Relaxed structures from a DFT study of interstitial H in amorphous In-Y oxide (In:Y = 5:1)

They can include metastable forms and reference structures, such as a clean host or a free molecule. Learned potentials proposed many of the starting structures, and made any amorphous part.

A periodic cell (HIn50O90Y10, charge +1), relaxed in HSE06:
151
Lattice="12.6738 0 0 0 12.6738 0 0 0 12.6738" pbc="T T T"
In 11.007 8.394 0.23
O 5.162 1.29 0.322
In 10.329 5.365 0.584
O 0.498 11.18 0.655
O 8.342 2.018 0.887
O 3.933 6.771 0.859
O 7.166 7.403 1.101
O 9.959 10.106 1.096
O 5.869 4.171 1.232
In 1.22 0.395 1.308
In 10.339 1.95 1.295
O 0.747 2.499 1.339
In 1.852 7.436 1.337
Y 7.702 9.695 1.308
O 5.445 9.562 1.418
O 12.593 8.284 1.743
O 2.531 9.429 1.652
O 10.835 0.032 1.829
O 10.234 7.12 1.778
O 7.792 11.915 1.792
In 3.952 4.792 1.901
O 9.006 4.744 2.144
O 3.131 12.548 2.089
In 7.395 3.31 2.275
O 1.795 5.555 2.281
In 5.277 7.64 2.319
In 4.315 1.483 2.445
In 8.39 6.755 2.725
Y 4.077 10.669 2.796
O 3.173 3.153 2.947
Y 0.742 10.1 2.857
In 9.812 11.037 2.986
O 6.207 1.776 3.059
In 0.873 3.685 3.101
O 10.832 2.578 3.192
O 0.496 12.347 3.17
O 8.274 9.617 3.431
O 4.352 6.101 3.482
In 7.359 0.191 3.602
Y 11.674 7.368 3.674
O 11.97 5.019 3.771
O 6.737 7.226 3.833
In 11.666 0.897 3.982
O 11.389 9.873 3.974
In 9.948 4.28 4.112
O 1.39 8.146 4.101
O 5.861 11.459 4.137
O 4.698 8.966 4.247
O 9.461 0.011 4.323
O 8.018 3.487 4.299
In 2.412 6.368 4.266
O 2.341 10.741 4.342
O 0.869 2.044 4.431
O 9.647 6.514 4.369
O 3.787 0.939 4.752
In 6.746 9.438 4.828
In 1.816 0.057 4.875
O 1.659 4.646 5.101
Y 2.957 2.932 5.514
Y 5.569 6.282 5.497
O 4.859 4.104 5.615
O 7.006 0.973 5.672
In 2.95 9.128 5.653
O 12.272 12.506 5.731
O 12.075 7.016 5.813
In 6.722 3.191 5.89
In 11.315 10.666 5.893
In 5.082 12.439 5.915
In 12.41 4.966 5.993
O 3.479 6.987 5.969
O 10.248 4.597 6.263
In 8.998 6.47 6.322
O 9.309 10.822 6.344
O 7.499 8.203 6.363
In 8.75 0.173 6.482
O 7.311 5.285 6.515
O 1.954 1.045 6.837
H 5.242 10.377 6.846
O 6.203 10.67 6.785
O 3.693 10.798 6.778
O 12.351 3.165 7.177
O 10.264 1.286 7.404
O 12.288 9.797 7.393
In 12.551 1.041 7.468
In 0.207 7.811 7.504
O 2.183 8.635 7.67
In 8.772 9.316 7.678
O 2.813 3.58 7.845
O 0.928 5.794 7.849
O 5.036 0.501 7.896
Y 3.164 5.901 7.891
O 9.814 7.508 7.893
O 6.573 3.144 7.995
O 5.284 6.492 8.043
In 10.326 3.406 8.05
O 7.906 0.094 8.515
In 3.225 1.55 8.511
In 6.871 5.096 8.666
In 2.833 10.418 8.694
In 0.881 3.9 8.778
In 6.203 11.361 8.854
O 11.993 12.284 9.041
O 8.882 4.505 9.14
In 5.974 8.11 9.13
O 9.896 10.522 9.111
O 7.404 9.658 9.239
In 6.341 1.576 9.26
In 9.902 0.086 9.416
O 0.709 1.9 9.422
O 11.537 4.571 9.525
O 12.095 7.812 9.479
O 4.733 9.86 9.489
In 11.938 10.01 9.463
O 7.621 6.842 9.621
O 2.808 12.458 9.562
Y 9.977 6.506 9.897
O 10.123 2.134 9.962
O 2.782 6.143 10.008
O 1.23 10.482 10.236
O 4.397 2.147 10.256
In 0.886 0.016 10.469
O 5.985 12.491 10.602
Y 0.642 6.451 10.672
In 11.892 2.731 10.925
In 8.88 10.056 10.882
In 8.851 3.427 11.028
O 5.903 5.07 10.993
O 7.19 2.268 11.086
O 0.872 4.113 11.08
O 5.478 7.822 11.235
In 4.058 0.291 11.4
O 9.312 12.176 11.429
In 4.123 6.137 11.517
O 11.278 9.955 11.471
O 9.122 8.114 11.58
O 8.863 5.337 11.781
In 7.308 6.724 11.76
O 12.098 0.763 11.857
O 11.496 6.51 11.945
In 5.218 9.781 11.851
In 5.455 3.216 11.991
O 1.606 7.896 12
O 7.147 10.529 12.039
O 2.153 0.968 12.082
O 3.626 10.985 12.057
In 1.814 9.96 12.25
In 1.952 3.013 12.392
Y 7.359 0.271 12.488
O 10.682 3.401 12.529
O 3.57 4.194 12.52
In 11.099 11.683 12.658

A periodic cell (HIn50O90Y10, charge +1), relaxed in r2SCAN:
151
Lattice="12.6738 0 0 0 12.6738 0 0 0 12.6738" pbc="T T T"
In 11.063 11.663 0.029
In 10.953 8.387 0.177
O 5.16 1.274 0.342
In 10.362 5.354 0.573
O 0.489 11.161 0.635
O 8.373 2.013 0.905
O 3.944 6.759 0.89
O 7.209 7.415 1.084
O 9.926 10.097 1.131
O 5.906 4.223 1.205
In 1.167 0.376 1.318
In 10.388 1.937 1.319
O 0.733 2.474 1.393
In 1.827 7.391 1.423
Y 7.673 9.716 1.375
O 5.429 9.533 1.45
O 12.552 8.352 1.567
O 2.552 9.431 1.633
O 10.258 7.105 1.767
O 7.756 11.942 1.822
O 10.824 0.005 1.893
In 3.964 4.786 1.914
O 9.069 4.719 2.149
O 1.813 5.398 2.228
In 7.419 3.342 2.27
In 5.336 7.581 2.3
O 3.054 12.52 2.255
In 4.355 1.412 2.368
In 8.432 6.734 2.719
Y 0.731 10.069 2.787
Y 4.083 10.605 2.839
O 3.268 3.099 2.98
O 6.179 1.863 3.098
In 9.81 11.009 3.053
O 10.96 2.586 3.211
In 0.833 3.635 3.161
O 0.453 12.295 3.189
O 4.339 6.113 3.515
O 8.264 9.614 3.504
In 7.374 0.284 3.62
Y 11.701 7.374 3.612
O 1.295 7.92 3.644
O 12 5.026 3.82
O 6.77 7.119 3.791
O 11.426 9.79 3.955
In 11.623 0.846 4.062
In 9.996 4.276 4.129
O 5.827 11.534 4.072
O 8.091 3.459 4.295
In 2.399 6.347 4.282
O 9.687 6.519 4.389
O 4.807 8.969 4.398
O 2.314 10.581 4.418
O 9.444 12.671 4.367
O 0.936 1.981 4.515
In 1.868 12.659 4.766
O 3.782 0.901 4.892
In 6.789 9.649 4.977
O 1.707 4.598 5.129
Y 3.251 3.027 5.296
Y 5.639 6.442 5.535
O 4.971 4.228 5.627
O 7.007 1.06 5.679
O 12.248 7.076 5.776
In 3.191 9.197 5.846
O 12.281 12.446 5.768
In 6.818 3.23 5.926
In 11.433 10.542 5.897
In 12.444 4.98 6.029
O 3.432 7.022 5.979
In 5.152 12.383 5.969
O 10.291 4.619 6.3
In 9.018 6.476 6.335
O 9.439 10.688 6.289
H 1.434 1.761 6.43
O 7.36 8.171 6.412
O 7.35 5.291 6.549
In 8.576 12.614 6.544
O 6.752 11.058 6.684
O 1.794 0.978 6.903
O 3.779 10.911 6.903
O 12.338 3.062 7.155
O 10.159 1.19 7.429
O 12.483 9.848 7.449
In 0.314 7.819 7.531
In 12.318 0.909 7.575
In 8.708 9.319 7.672
O 2.801 3.495 7.773
O 0.941 5.75 7.84
O 2.297 8.631 7.763
O 5.022 0.545 7.929
Y 3.204 5.795 7.854
O 9.843 7.548 7.877
O 6.505 3.159 8.025
O 5.276 6.491 8.03
In 10.3 3.368 8.054
In 3.257 1.583 8.545
O 7.867 0.113 8.613
In 6.855 5.091 8.713
In 6.122 11.34 8.75
In 0.863 3.838 8.76
In 2.814 10.45 8.769
In 5.946 8.102 9.13
O 9.855 10.516 9.091
O 8.875 4.48 9.162
O 7.352 9.663 9.25
O 11.936 12.235 9.183
In 6.356 1.563 9.291
O 0.648 1.851 9.447
In 9.826 0.071 9.467
O 11.548 4.548 9.5
O 12.128 7.803 9.479
O 4.709 9.862 9.54
In 11.911 9.994 9.479
O 7.633 6.855 9.607
O 2.769 12.494 9.57
Y 9.988 6.492 9.884
O 10.123 2.119 9.981
O 2.798 6.043 9.96
O 4.394 2.167 10.301
O 1.22 10.471 10.298
O 5.953 12.438 10.601
In 0.873 12.67 10.565
Y 0.67 6.408 10.668
In 11.896 2.714 10.944
In 8.84 10.048 10.877
O 5.889 5.089 10.957
O 7.181 2.25 11.128
In 8.853 3.406 11.074
O 0.877 4.089 11.088
O 5.466 7.824 11.246
In 4.054 0.285 11.401
In 4.076 6.176 11.532
O 9.135 8.089 11.538
O 11.214 9.973 11.456
O 9.29 12.177 11.478
O 8.86 5.33 11.794
In 7.302 6.721 11.753
In 5.214 9.809 11.827
O 11.493 6.486 11.896
O 12.094 0.78 11.979
In 5.452 3.244 11.983
O 1.734 7.787 12.007
O 2.163 0.972 12.134
O 7.151 10.519 12.079
O 3.608 11.002 12.104
In 1.829 9.882 12.278
Y 7.351 0.253 12.505
In 1.941 3.033 12.46
O 10.697 3.392 12.539
O 3.579 4.196 12.527

A periodic cell (HIn50O90Y10, charge +1), relaxed in HSE06:
151
Lattice="12.6738 0 0 0 12.6738 0 0 0 12.6738" pbc="T T T"
In 11.08 11.661 0.034
In 10.949 8.38 0.189
O 5.164 1.274 0.307
In 10.353 5.333 0.554
O 0.505 11.176 0.659
O 3.939 6.748 0.864
O 8.329 1.984 0.957
O 7.233 7.422 1.063
O 9.903 10.096 1.138
O 5.875 4.187 1.225
In 1.229 0.366 1.332
In 10.328 1.927 1.341
O 0.792 2.456 1.397
In 1.818 7.406 1.431
Y 7.646 9.749 1.403
O 5.413 9.507 1.479
O 12.533 8.362 1.592
O 2.544 9.442 1.646
O 10.266 7.072 1.758
O 7.681 11.945 1.8
O 10.822 0.004 1.887
In 3.938 4.791 1.899
O 9.061 4.703 2.136
O 1.811 5.403 2.217
In 5.36 7.54 2.248
In 4.386 1.426 2.302
In 7.396 3.338 2.291
O 3.113 12.519 2.261
In 8.441 6.71 2.699
Y 0.735 10.063 2.802
Y 4.085 10.583 2.883
O 3.306 3.089 2.964
O 6.174 1.84 3.11
In 0.843 3.641 3.146
In 9.824 10.99 3.06
O 10.92 2.561 3.219
O 0.487 12.295 3.192
O 4.314 6.135 3.491
O 8.238 9.657 3.519
In 7.36 0.259 3.619
Y 11.707 7.354 3.609
O 1.291 7.902 3.627
O 6.762 7.06 3.745
O 11.993 5.002 3.809
In 11.648 0.842 4.032
O 11.428 9.802 3.975
In 9.99 4.27 4.124
O 5.809 11.541 4.1
O 8.07 3.501 4.298
In 2.401 6.361 4.298
O 9.417 12.643 4.345
O 9.69 6.519 4.375
O 2.32 10.583 4.437
O 0.943 1.984 4.487
O 4.831 8.973 4.476
In 1.868 12.667 4.79
O 3.751 0.91 4.981
In 6.793 9.684 5.012
O 1.71 4.596 5.096
Y 3.265 3.041 5.242
Y 5.629 6.458 5.508
O 4.972 4.236 5.625
O 7.018 1.075 5.681
O 12.281 7.053 5.766
O 12.259 12.462 5.755
In 6.812 3.243 5.926
In 3.212 9.216 5.882
In 11.418 10.567 5.905
In 12.453 4.969 6.012
O 3.428 7.015 5.998
In 5.153 12.397 5.991
O 10.294 4.62 6.281
In 9.017 6.481 6.313
O 9.443 10.722 6.344
O 7.407 8.191 6.387
H 1.448 1.774 6.467
O 7.34 5.318 6.534
In 8.571 12.637 6.552
O 6.743 11.085 6.698
O 1.754 0.973 6.932
O 3.779 10.931 6.926
O 12.339 3.077 7.145
O 10.154 1.215 7.424
In 0.318 7.808 7.528
O 12.401 9.802 7.454
In 12.296 0.923 7.566
O 2.268 8.685 7.749
In 8.737 9.311 7.688
O 2.795 3.49 7.795
O 0.963 5.739 7.829
O 5.041 0.556 7.945
Y 3.213 5.778 7.87
O 9.831 7.524 7.872
O 6.533 3.171 8.028
In 10.308 3.377 8.037
O 5.274 6.505 8.043
In 3.279 1.585 8.528
O 7.885 0.122 8.625
In 6.871 5.112 8.674
In 0.846 3.839 8.76
In 2.833 10.466 8.785
In 6.149 11.344 8.762
O 8.883 4.495 9.13
In 5.949 8.106 9.145
O 9.862 10.495 9.133
O 7.361 9.655 9.237
O 11.927 12.232 9.152
In 6.368 1.573 9.292
O 0.602 1.865 9.448
In 9.835 0.063 9.482
O 11.539 4.534 9.493
O 12.146 7.786 9.478
O 4.726 9.868 9.534
In 11.916 9.982 9.494
O 7.626 6.85 9.608
O 2.764 12.518 9.565
Y 9.999 6.494 9.875
O 10.111 2.119 9.973
O 2.799 6.068 9.974
O 4.411 2.162 10.29
O 1.224 10.492 10.294
In 0.864 0.01 10.536
O 5.961 12.443 10.598
Y 0.674 6.419 10.698
In 11.876 2.706 10.946
In 8.836 10.041 10.894
In 8.849 3.425 11.015
O 5.899 5.09 10.984
O 7.191 2.266 11.127
O 0.859 4.085 11.093
O 5.472 7.824 11.248
In 4.056 0.28 11.376
In 4.101 6.152 11.521
O 9.159 8.084 11.513
O 11.252 9.966 11.486
O 9.293 12.159 11.485
In 7.322 6.728 11.739
O 8.867 5.324 11.771
In 5.212 9.796 11.836
O 12.092 0.756 11.932
O 11.492 6.478 11.902
In 5.456 3.242 11.98
O 1.687 7.819 12.034
O 2.174 0.964 12.127
O 7.141 10.496 12.08
O 3.61 10.986 12.065
In 1.819 9.902 12.286
In 1.938 3.019 12.432
Y 7.351 0.254 12.497
O 10.674 3.36 12.549
O 3.575 4.175 12.518

A periodic cell (HIn50O90Y10, charge +1), relaxed in r2SCAN:
151
Lattice="12.6738 0 0 0 12.6738 0 0 0 12.6738" pbc="T T T"
In 11.014 8.398 0.205
O 5.171 1.302 0.329
In 10.343 5.384 0.586
O 0.507 11.153 0.649
O 8.366 2.065 0.821
O 3.919 6.727 0.754
O 7.24 7.411 1.013
O 9.953 10.116 1.07
O 5.89 4.292 1.18
In 1.173 0.397 1.309
In 10.374 1.959 1.276
O 0.709 2.505 1.327
In 1.857 7.399 1.28
Y 7.671 9.744 1.382
O 5.446 9.54 1.5
O 12.616 8.266 1.709
O 2.564 9.374 1.673
O 10.874 0.041 1.835
O 10.229 7.161 1.778
O 7.829 11.968 1.799
In 3.941 4.787 1.898
O 9.014 4.779 2.123
In 5.365 7.532 2.067
O 3.115 12.502 2.066
In 7.396 3.363 2.216
O 1.79 5.534 2.257
In 4.299 1.449 2.449
In 8.389 6.795 2.732
Y 0.747 10.095 2.823
Y 4.082 10.691 2.801
O 3.163 3.144 2.939
O 6.189 1.857 3.019
In 9.855 11.084 2.967
In 0.824 3.673 3.098
O 10.85 2.593 3.187
O 0.496 12.337 3.184
O 4.324 6.25 3.42
O 8.394 9.626 3.464
In 7.369 0.29 3.597
O 11.948 5.041 3.749
O 6.695 7.382 3.747
Y 11.646 7.402 3.667
O 11.419 9.855 3.934
In 11.648 0.9 4.025
O 5.864 11.489 4.018
In 9.928 4.289 4.096
O 7.981 3.548 4.25
In 2.367 6.363 4.232
O 1.319 8.162 4.15
O 2.361 10.691 4.33
O 9.467 0.015 4.35
O 0.858 2.036 4.44
O 9.619 6.529 4.382
O 3.796 0.908 4.727
In 1.82 0.024 4.898
O 4.894 9.098 4.974
In 7.036 9.658 5.002
O 1.634 4.63 5.082
Y 2.961 2.924 5.49
Y 5.565 6.516 5.499
O 6.977 1.074 5.625
O 4.778 4.237 5.596
H 4.781 9.728 5.724
O 12.316 12.465 5.733
In 6.648 3.264 5.833
O 12.023 6.994 5.804
In 2.647 9.104 5.769
O 3.368 7.012 5.941
In 11.337 10.635 5.867
In 5.098 12.367 5.909
In 12.386 4.938 5.987
O 10.222 4.563 6.256
O 9.336 10.698 6.275
In 9.004 6.435 6.354
In 8.572 0.017 6.518
O 7.262 5.321 6.475
O 7.476 8.172 6.458
O 6.681 11.072 6.642
O 1.948 1.02 6.838
O 3.641 10.805 6.76
O 12.317 3.121 7.176
O 10.229 1.175 7.389
O 12.342 9.796 7.378
In 12.541 1.002 7.476
In 0.097 7.757 7.534
In 8.821 9.282 7.729
O 2.788 3.545 7.81
O 0.898 5.768 7.814
Y 3.165 5.824 7.805
O 2.107 8.604 7.773
O 5.016 0.491 7.888
O 9.921 7.491 7.87
O 6.45 3.157 7.951
In 10.284 3.33 8.03
O 5.251 6.512 7.985
In 3.215 1.539 8.505
O 7.895 0.147 8.584
In 6.837 5.075 8.648
In 2.827 10.439 8.691
In 6.187 11.36 8.708
In 0.866 3.884 8.768
In 6.002 8.114 9.03
O 8.85 4.449 9.117
O 9.915 10.536 9.091
O 12.02 12.264 9.074
In 6.328 1.574 9.236
O 7.404 9.678 9.251
In 9.906 0.09 9.391
O 0.725 1.887 9.435
O 4.743 9.862 9.439
O 11.528 4.579 9.514
O 7.655 6.843 9.524
O 12.072 7.812 9.521
In 11.97 10.021 9.457
O 2.819 12.454 9.584
O 2.779 6.068 9.934
Y 10.018 6.462 9.88
O 10.143 2.126 9.963
O 4.392 2.148 10.258
O 1.252 10.476 10.263
In 0.9 0.009 10.505
O 5.964 12.401 10.59
Y 0.668 6.433 10.65
In 11.904 2.738 10.929
O 5.928 5.058 10.901
In 8.907 10.062 10.889
O 7.175 2.241 11.068
In 8.848 3.402 11.05
O 0.88 4.117 11.076
O 5.506 7.831 11.176
In 4.072 0.289 11.404
In 4.14 6.128 11.421
O 11.274 9.966 11.449
O 9.324 12.193 11.423
O 9.178 8.084 11.495
In 7.348 6.747 11.67
In 5.281 9.855 11.655
O 8.883 5.336 11.754
O 12.114 0.78 11.913
O 1.662 7.886 11.944
In 5.455 3.226 11.967
O 11.541 6.498 11.96
O 2.162 0.951 12.105
O 7.192 10.518 12.075
O 3.673 10.98 12.105
In 1.867 9.947 12.259
In 1.96 3.005 12.392
Y 7.366 0.271 12.46
O 10.7 3.422 12.52
O 3.581 4.186 12.499
In 11.098 11.684 12.649

A periodic cell (HIn50O90Y10, charge +1), relaxed in HSE06:
151
Lattice="12.6738 0 0 0 12.6738 0 0 0 12.6738" pbc="T T T"
In 11.006 8.384 0.221
O 5.171 1.313 0.299
In 10.323 5.366 0.561
O 0.526 11.168 0.635
O 8.325 2.056 0.833
O 3.938 6.744 0.763
O 7.242 7.405 1.018
O 9.936 10.105 1.081
O 5.856 4.25 1.207
In 1.177 0.409 1.284
In 10.311 1.953 1.295
O 0.753 2.515 1.323
In 1.87 7.434 1.304
Y 7.611 9.752 1.426
O 12.609 8.268 1.728
O 2.548 9.416 1.651
O 10.857 0.044 1.82
O 10.237 7.124 1.773
O 5.479 9.511 1.771
O 7.784 11.969 1.795
In 3.921 4.81 1.885
O 3.126 12.571 2.013
O 9.012 4.758 2.115
In 5.385 7.503 2.11
In 7.377 3.355 2.233
O 1.788 5.566 2.263
In 4.303 1.498 2.431
In 8.4 6.762 2.725
Y 0.743 10.099 2.815
Y 4.051 10.756 2.759
O 3.174 3.173 2.945
O 6.194 1.823 3.009
In 9.851 11.068 2.962
In 0.849 3.679 3.09
O 10.791 2.558 3.201
O 0.505 12.342 3.163
O 4.301 6.246 3.435
O 8.37 9.653 3.495
In 7.34 0.249 3.61
O 11.944 5.008 3.742
Y 11.658 7.376 3.659
O 6.718 7.275 3.772
O 11.422 9.866 3.941
In 11.66 0.895 3.996
O 5.811 11.486 4.042
In 9.921 4.28 4.096
O 1.376 8.179 4.121
O 7.959 3.585 4.25
In 2.356 6.357 4.257
O 2.377 10.71 4.301
O 9.445 12.657 4.333
O 0.851 2.034 4.412
O 9.642 6.529 4.378
O 3.775 0.923 4.726
In 1.814 0.039 4.885
In 7.04 9.661 5.039
O 1.625 4.614 5.067
O 4.972 9 5.215
Y 2.958 2.925 5.483
Y 5.538 6.481 5.502
O 6.993 1.086 5.62
O 4.778 4.206 5.614
In 2.694 9.117 5.73
O 12.309 12.478 5.718
In 6.652 3.264 5.835
O 12.108 6.974 5.777
In 11.331 10.658 5.858
In 5.066 12.361 5.895
In 12.384 4.924 5.972
O 3.337 6.976 5.978
H 4.871 9.616 5.971
O 10.223 4.566 6.248
In 8.997 6.449 6.337
O 9.358 10.744 6.346
In 8.58 0.043 6.513
O 7.265 5.335 6.475
O 7.553 8.208 6.495
O 6.686 11.107 6.614
O 3.62 10.858 6.729
O 1.932 1.023 6.834
O 12.311 3.125 7.161
O 10.22 1.189 7.399
O 12.18 9.734 7.401
In 12.528 1.007 7.469
In 0.11 7.752 7.529
O 2.049 8.718 7.699
O 2.777 3.53 7.828
O 0.92 5.764 7.837
Y 3.175 5.786 7.837
In 8.897 9.282 7.765
O 5.027 0.503 7.876
O 6.468 3.165 7.95
O 9.932 7.454 7.875
In 10.286 3.332 8.024
O 5.257 6.495 7.984
In 3.223 1.531 8.486
O 7.892 0.166 8.592
In 6.857 5.079 8.627
In 2.814 10.486 8.643
In 6.229 11.377 8.645
In 0.837 3.88 8.764
In 6.051 8.1 8.975
O 8.848 4.434 9.107
O 12.014 12.257 9.051
In 6.326 1.583 9.222
O 9.915 10.536 9.156
O 7.411 9.685 9.25
O 4.755 9.864 9.284
In 9.908 0.084 9.405
O 0.676 1.891 9.425
O 11.506 4.549 9.504
O 7.665 6.826 9.52
O 12.105 7.797 9.523
In 11.973 10.005 9.48
O 2.806 12.468 9.569
Y 10.027 6.444 9.878
O 10.127 2.117 9.971
O 2.798 6.115 9.954
O 4.42 2.12 10.236
O 1.258 10.491 10.253
In 0.887 0.018 10.48
O 5.922 12.282 10.601
Y 0.683 6.445 10.678
In 11.883 2.727 10.932
O 5.923 5.086 10.939
In 8.917 10.058 10.935
In 8.831 3.399 11.022
O 7.161 2.232 11.056
O 0.862 4.112 11.062
O 5.53 7.9 11.124
In 4.059 0.299 11.407
In 4.169 6.191 11.427
In 5.349 9.997 11.373
O 9.322 12.189 11.44
O 9.189 8.071 11.478
O 11.285 9.952 11.477
O 8.867 5.323 11.738
In 7.355 6.781 11.662
O 12.117 0.762 11.888
In 5.449 3.241 11.967
O 11.534 6.488 11.96
O 1.649 7.901 11.973
O 2.156 0.974 12.07
O 7.199 10.486 12.106
O 3.718 10.954 12.075
In 1.893 9.961 12.246
In 1.958 3.02 12.369
Y 7.359 0.267 12.474
O 10.679 3.394 12.529
O 3.573 4.196 12.49
In 11.106 11.678 12.655

A periodic cell (HIn50O90Y10, charge -1), relaxed in r2SCAN:
151
Lattice="12.6738 0 0 0 12.6738 0 0 0 12.6738" pbc="T T T"
In 10.973 11.751 0.087
In 10.927 8.467 0.193
O 5.133 1.272 0.316
In 10.321 5.412 0.52
O 0.431 11.175 0.636
O 3.968 6.763 0.924
O 7.209 7.441 1.086
O 5.841 4.277 1.213
In 0.992 0.45 1.277
O 0.653 2.564 1.305
O 5.455 9.52 1.291
Y 7.721 9.747 1.257
O 8.194 1.82 1.355
In 10.217 2.142 1.43
In 1.869 7.42 1.421
O 9.996 10.22 1.402
O 12.575 8.387 1.512
O 2.585 9.473 1.609
O 7.478 11.867 1.63
O 11.18 0.378 1.722
O 10.245 7.163 1.761
In 3.9 4.824 1.995
O 9.087 4.731 2.116
O 3.002 12.581 2.078
O 1.743 5.462 2.194
In 5.339 7.613 2.347
In 4.252 1.479 2.449
In 7.298 3.494 2.382
Y 4.161 10.736 2.591
In 8.427 6.845 2.755
Y 0.78 10.111 2.753
O 3.13 3.155 2.994
In 0.883 3.689 3.101
O 6.072 1.96 3.187
O 0.497 12.268 3.204
In 7.463 0.423 3.299
O 10.768 2.595 3.365
O 8.059 9.334 3.476
O 4.163 6.187 3.593
Y 11.776 7.344 3.558
O 1.326 7.998 3.571
In 9.743 10.558 3.575
O 6.674 6.625 3.706
O 11.986 5.035 3.798
In 11.61 0.818 3.932
O 5.925 11.634 3.946
O 4.834 8.972 4.05
O 11.612 9.65 4.04
In 9.955 4.357 4.149
O 9.429 12.592 4.149
O 8.018 3.627 4.343
O 2.455 10.727 4.344
O 0.833 2.029 4.401
In 2.296 6.47 4.434
O 9.709 6.621 4.408
O 3.793 0.974 4.729
In 1.84 0.096 4.802
In 6.591 9.782 5.034
O 1.676 4.665 5.154
Y 5.526 6.335 5.524
O 7.117 1.117 5.573
Y 2.975 2.963 5.565
O 4.839 4.158 5.626
O 12.459 7.08 5.722
In 3.397 9.408 5.665
O 12.355 12.464 5.705
In 5.304 12.596 5.74
In 6.711 3.23 5.912
O 9.77 10.582 5.929
In 12.417 4.965 6.019
In 11.794 10.5 5.959
O 3.352 7.332 6.085
O 10.259 4.7 6.298
In 8.881 6.513 6.311
O 7.243 8.179 6.334
In 8.739 0.014 6.401
O 4.934 10.551 6.471
O 7.251 5.293 6.573
O 7.364 11.095 6.612
O 1.968 1.013 6.809
H 2.432 10.32 7.118
O 12.334 3.139 7.179
O 10.266 1.214 7.294
In 12.553 1.021 7.434
In 8.696 9.469 7.428
In 0.174 7.716 7.636
O 0.027 9.783 7.57
O 5.03 0.481 7.781
O 2.78 3.549 7.846
O 9.788 7.641 7.77
O 0.817 5.702 7.875
O 6.453 3.129 8.029
In 10.312 3.388 8.006
Y 3.055 6.068 8.041
O 5.205 6.47 8.052
O 7.914 0.203 8.548
In 3.2 1.499 8.501
In 6.044 11.309 8.483
In 6.758 5.07 8.723
O 2.038 8.01 8.715
In 0.883 3.861 8.841
In 2.618 10.08 8.918
O 9.85 10.563 8.937
O 8.816 4.512 9.047
In 5.979 8.116 9.028
O 11.974 12.248 9.009
O 7.333 9.704 9.095
In 6.351 1.508 9.269
In 9.879 0.119 9.365
O 0.704 1.858 9.402
O 4.659 9.821 9.426
O 11.446 4.582 9.514
O 11.891 7.831 9.533
In 11.843 10.032 9.502
O 7.609 6.86 9.58
O 2.776 12.374 9.554
Y 9.955 6.532 9.828
O 10.107 2.156 9.882
O 2.747 5.723 10.137
O 4.395 2.118 10.243
O 1.102 10.45 10.387
O 5.911 12.395 10.48
In 0.869 12.666 10.472
Y 0.695 6.542 10.641
In 8.794 10.099 10.718
In 8.824 3.491 10.914
In 11.839 2.692 10.953
O 5.907 5.051 10.97
O 0.752 4.102 11.11
O 7.213 2.263 11.166
O 5.432 7.794 11.164
In 4.013 0.269 11.364
O 9.258 12.22 11.409
O 11.055 10.063 11.47
In 4.096 6.125 11.585
O 9.063 8.188 11.574
O 8.85 5.398 11.713
In 7.282 6.775 11.741
In 5.207 9.785 11.736
O 12.061 0.728 11.779
O 11.49 6.557 11.904
O 7.142 10.499 11.947
In 5.43 3.212 12.009
O 1.793 7.831 12.002
O 2.113 0.987 12.086
O 3.615 10.983 12.08
In 1.808 9.927 12.323
Y 7.274 0.224 12.399
In 1.925 3.049 12.396
O 10.508 3.387 12.477
O 3.576 4.17 12.583
